Simulation summary

According to r²SCAN+rVV10, HCl on am-HfO₂ with a surface OH concentration of 6.7×10¹⁴ cm⁻² (0.84 intact molecules per nm²) (remark: one small patch, and a learned potential made the glass; at best metastable, as a reacted form is lower in r2SCAN+rVV10) has a deformation energy of the surface of 0.14 eV, an adsorbate strain energy (distortion/interaction analysis) of 0.22 eV, an interaction energy between the deformed adsorbate and the deformed surface of -0.94 eV, a nonlocal vdW term of the adsorption energy of -0.11 eV, a ZPE change on adsorption of 0.04 eV and an ω_max of the adsorbate (harmonic) of 1440 cm^-1. At the r²SCAN+rVV10 level, hexafluorobutadiene adsorbed on Ir(111), with a quarter layer of O in fcc hollows (2×2) (0.98 intact molecules per nm²) (remark: at best metastable, as a reacted form is lower in r2SCAN+rVV10; a bond of the surface opens) shows a deformation energy of the surface of 2.86 eV, an adsorbate strain energy (distortion/interaction analysis) of 4.56 eV, an interaction energy between the deformed adsorbate and the deformed surface of -10.42 eV and a nonlocal vdW term of the adsorption energy of -0.79 eV. According to r²SCAN+rVV10, aniline adsorbed on Si(100)-(2×1), with one Cl on each dimer atom (coverage 0.85 per nm², intact) has a deformation energy of the surface of 0.00 eV, an adsorbate strain energy (distortion/interaction analysis) of 0.00 eV, an interaction energy between the deformed adsorbate and the deformed surface of -0.39 eV and a nonlocal vdW term of the adsorption energy of -0.24 eV. At the r²SCAN+rVV10 level, tBuOH adsorbed on bare Mo(110) (coverage 0.89 per nm², intact) shows a deformation energy of the surface of 0.09 eV, an adsorbate strain energy (distortion/interaction analysis) of 0.11 eV, an interaction energy between the deformed adsorbate and the deformed surface of -1.41 eV and a nonlocal vdW term of the adsorption energy of -0.47 eV. At the r²SCAN+rVV10 level, SiH2(NEt2)2 adsorbed on amorphous InGaZnO4 with 6.9 OH per nm² (0.43 intact molecules per nm²) (remark: one small patch, and a learned potential made the glass; the surface is metastable, as it has a lower form; at best metastable, as a reacted form is lower in r2SCAN+rVV10; a bond of the surface opens) shows a deformation energy of the surface of 2.09 eV, an adsorbate strain energy (distortion/interaction analysis) of 2.63 eV, an interaction energy between the deformed adsorbate and the deformed surface of -6.44 eV and a nonlocal vdW term of the adsorption energy of -0.70 eV. At the r²SCAN+rVV10 level, 1,3-dimethylimidazol-2-ylidene adsorbed on bare Co(0001) (1.19 intact molecules per nm²) shows a deformation energy of the surface of 0.30 eV, an adsorbate strain energy (distortion/interaction analysis) of 0.14 eV, an interaction energy between the deformed adsorbate and the deformed surface of -2.57 eV and a nonlocal vdW term of the adsorption energy of -0.53 eV. At the r²SCAN+rVV10 level, tBuNHNH2 adsorbed on hydroxylated α-Al2O3(0001), with 15.3 bridging OH per nm² (0.73 intact molecules per nm²) shows a deformation energy of the surface of 0.06 eV, an adsorbate strain energy (distortion/interaction analysis) of 0.05 eV, an interaction energy between the deformed adsorbate and the deformed surface of -1.02 eV and a nonlocal vdW term of the adsorption energy of -0.35 eV. At the r²SCAN+rVV10 level, PH₃ adsorbed on the hydroxylated (0001) surface of wurtzite ZnO with 5.6 bridging OH per nm² (0.92 intact molecules per nm²) (remark: the slab has an unscreened polarization field; a bond of the surface opens) shows a deformation energy of the surface of 0.45 eV, an adsorbate strain energy (distortion/interaction analysis) of 0.05 eV, an interaction energy between the deformed adsorbate and the deformed surface of -0.99 eV, a nonlocal vdW term of the adsorption energy of -0.19 eV, a ZPE change on adsorption of 0.09 eV and an ω_max of the adsorbate (harmonic) of 2483 cm^-1. At the r²SCAN+rVV10 level, CH₂F₂ on am-SiO₂ with a surface OH concentration of 4.1×10¹⁴ cm⁻² (0.69 intact molecules per nm²) (remark: one small patch, and a learned potential made the glass; the surface is metastable, as it has a lower form) shows a deformation energy of the surface of 0.09 eV, an adsorbate strain energy (distortion/interaction analysis) of 0.01 eV, an interaction energy between the deformed adsorbate and the deformed surface of -0.61 eV, a nonlocal vdW term of the adsorption energy of -0.16 eV, a ZPE change on adsorption of 0.02 eV and an ω_max of the adsorbate (harmonic) of 3159 cm^-1. According to r²SCAN+rVV10, SiCl₄ on hydroxylated anatase TiO₂(001) with 4.7 terminal OH per nm² (0.78 intact molecules per nm²) (remark: the real surface's reconstruction is left out) has a deformation energy of the surface of 2.26 eV, an adsorbate strain energy (distortion/interaction analysis) of 2.95 eV, an interaction energy between the deformed adsorbate and the deformed surface of -5.96 eV, a nonlocal vdW term of the adsorption energy of -0.55 eV, a ZPE change on adsorption of 0.03 eV and an ω_max of the adsorbate (harmonic) of 858 cm^-1. According to r²SCAN+rVV10, butanal adsorbed on bare Ru(0001) (0.99 intact molecules per nm²) has a deformation energy of the surface of 0.15 eV, an adsorbate strain energy (distortion/interaction analysis) of 1.86 eV, an interaction energy between the deformed adsorbate and the deformed surface of -3.67 eV and a nonlocal vdW term of the adsorption energy of -0.54 eV. According to r²SCAN+rVV10, MgCp2 adsorbed on bare Si0.5Ge0.5(100), with buckled dimers (p(2×2)) (0.82 intact molecules per nm²) (remark: partly dissociated, with a bond stretched by over 18%; one random arrangement of the alloy) has a deformation energy of the surface of 0.88 eV, an adsorbate strain energy (distortion/interaction analysis) of 3.43 eV, an interaction energy between the deformed adsorbate and the deformed surface of -6.25 eV and a nonlocal vdW term of the adsorption energy of -0.59 eV.